With r²SCAN+rVV10, we obtain for LiI (100) on an InGaO3 (11-20) substrate an ideal work of separation (W_sep) of 1.12 J m⁻², a shortest film–substrate distance of 1.90 Å and an interfacial dipole of 0.26 eV.
Calculations on Bi3Se4 (0001) on an A15 W (111) substrate with r²SCAN+rVV10 yield an ideal work of separation (W_sep) of 3.39 J m⁻², a shortest film–substrate distance of 2.52 Å and a contact potential difference Φ(Bi3Se4) − Φ(W) of 0.00 eV.
With r²SCAN+rVV10, we obtain for the rhombohedral MoB2-structured MoB2 (01−12)–Sn (100) interface a separation work of 2.35 J m⁻², an adhesion energy W_ad (capped at twice the metal's surface energy) of 1.19 J m⁻², an angle of contact of 0 ° and an equilibrium interface separation d_eq of 1.95 Å.
Calculations on CrSb (10-11) on a BaS3 (100) substrate with r²SCAN+rVV10 (remark: this method failed a lab check: work of separation) yield an ideal work of separation (W_sep) of 2.35 J m⁻².